When Ti2Pt2Pd2InAl (space group #115) is calculated with GGA-PBEsol, the single-crystal elastic constant C33 is 207.7 GPa, the single-crystal elastic constant C44 is 75.85 GPa, the ν (Hill average) is 0.423, the speed of sound (longitudinal, polycrystalline) is 4.402 km s⁻¹, the polycrystalline transverse sound velocity is 1.611 km s⁻¹ and the Debye temperature from elastic wave velocities is 218.4 K. We ran GGA-PBEsol on PtAl4Ge (platinum aluminum germanide) (space group #123) and found that its c-axis resistivity–mean free path product is 23.20 10⁻¹⁶ Ω m². We ran MACE-MPA-0+D3(BJ) (machine-learned potential) on In2AlBAs4 (space group Amm2) (+2.25% biaxial strain in the (001) plane, other dimensions held) and found that its E_strain is 10.69 meV per atom and its average in-plane stress (tensile positive) is 3.146 GPa. We ran PBEsol0 on CsNaCl2 (cesium sodium chloride) (space group #129) and found that its calculated direct gap Eg,dir is 6.692 eV. When In2Al3N5 (indium aluminum nitride) (space group #166) (-1% [11-20] uniaxial strain) is calculated with AM05, the calculated direct gap Eg,dir is 2.424 eV. When In2TaAsO8 (space group #65) is calculated with AM05, the calculated direct gap Eg,dir is 0.976 eV. When SrCdOSe (space group #186) is calculated with GGA-PBEsol, the bulk modulus B is 57 GPa. We ran BEEF-vdW on La2PdCu intermetallic (space group #225) and found that its volume is 25.4 Å3/atom. When RbLi2BN2 (space group #139) is calculated with r²SCAN, the volume is 12.4 Å3/atom. We ran SCAN+rVV10 on Al2Se5 (space group C2/m) (-2% uniaxial strain along [010]) and found that its volume is 24.8 Å3/atom. When AgAu5Zn2 intermetallic (space group #139) is calculated with PET-MAD-S 1.6 (machine-learned potential), the VRH shear modulus G is 18.21 GPa, the VRH-averaged elastic modulus E is 51.73 GPa, the single-crystal elastic constant C11 is 121.4 GPa, the single-crystal elastic constant C12 is 97.49 GPa, the single-crystal elastic constant C13 is 102.7 GPa and the single-crystal elastic constant C33 is 125.8 GPa. We ran GGA-PBEsol on Ga2AlBN4 (space group P-42m) (remark: without LO-TO splitting) and found that its highest-frequency Γ mode without LO–TO splitting is 752 cm⁻¹. We ran TPSSh on CO2 (space group #136) (under 4 GPa) and found that its calculated electronic band gap is 8.05 eV. When Sc2ZnGeO6 (space group #146) (applied [11-20]–[1-100] shear of +3.6%) is calculated with GGA-PBEsol (remark: without LO-TO splitting), the highest-frequency Γ mode without LO–TO splitting is 651 cm⁻¹. We ran mBEEF on HfTiCN (space group #187) (remark: doubtful: it includes the strain energy of another functional's geometry) and found that its formation enthalpy is -1.21 eV per atom. We ran GGA-PBEsol on Sc4As3Se (space group #65) (lattice parameters set to Sc4As3S values) and found that its N(E) within ~0.2 eV of EF is 0.230 states/eV per atom. We ran M05-2X on Ba2ScBiO6 (space group R-3) and found that its calculated direct gap Eg,dir is 6.964 eV. We ran r2SCANh on Cd3HgS2Se2 (space group #160) ((10-10) in-plane biaxial strain of +1%) and found that its calculated direct gap Eg,dir is 1.081 eV, its E_strain is 1.274 meV per atom and its average in-plane stress (tensile positive) is 0.754 GPa. We ran LAK on BaLa2Ru intermetallic (space group #160) (remark: doubtful: it includes the strain energy of another functional's geometry) and found that its formation enthalpy is -0.14 eV per atom. We ran HSE on MgZrO3 (magnesium zirconium oxide) (space group #161) and found that its calculated direct gap Eg,dir is 6.473 eV. We ran optB88-vdW on SbNS2F6 (space group #12) and found that its calculated electronic band gap is 2.53 eV. When Ti3Se (space group Cmcm) is calculated with optPBE-vdW, the N(E) within ~0.2 eV of EF is 0.820 states/eV per atom. We ran SevenNet-l3i5 (machine-learned potential) on MgZn2Se3 (magnesium zinc selenide) (space group #36) and found that its formation enthalpy is -0.88 eV per atom. When Mg3Cd2Se5 (space group R-3m) is calculated with HSE, the formation enthalpy is -1.07 eV per atom. When TiNbRu3Ga intermetallic (space group #38) is calculated with HSEsol, the calculated electronic band gap is 0.00 eV. When Th2As2Se (space group #164) is calculated with GGA-PBEsol, the single-crystal elastic constant C44 is 41.02 GPa, the ν (Hill average) is 0.399, the speed of sound (longitudinal, polycrystalline) is 3.598 km s⁻¹, the polycrystalline transverse sound velocity is 1.475 km s⁻¹ and the Debye temperature from elastic wave velocities is 166.5 K. We ran PBE0-1/3 on Cs2InSb (space group Amm2) and found that its volume is 49.4 Å3/atom. When MgCdZn2O4 (space group P-42m) is calculated with GGA-PBEsol, the bulk modulus B is 127 GPa. When Mg2CdZnO4 (magnesium cadmium zinc oxide) (space group #47) is calculated with QSGW, the calculated electronic band gap is 3.59 eV. When LaAgBi2 (space group P4/nmm) is calculated with r²SCAN, the formation enthalpy is -0.68 eV per atom. We ran PET-OMat-S (machine-learned potential) on Ag2Al7 (space group P-31m) and found that its bulk modulus B is 79 GPa. When Cr3Si-type V3As is calculated with r²SCAN (remark: without LO-TO splitting), the highest-frequency Γ mode without LO–TO splitting is 295 cm⁻¹.